First-principles data

At the r2SCAN+rVV10 level, a Si atom (in a molecule with no bond to the surface; bonded to H and 3 N) of intact adsorbed SiH(NMe2)3 on surface-hydroxylated (0001) α-Al2O3 (areal density of bridging OH = 15.3 nm⁻²) (coverage = 0.73/nm2) shows a d(Si–H) of 1.50 Å, a shortest Si–N bond length of 1.70 Å, a max. Si-N bond distance of 1.75 Å and a vertical position with respect to the top non-H surface atom prior to adsorption of 3.8 Å.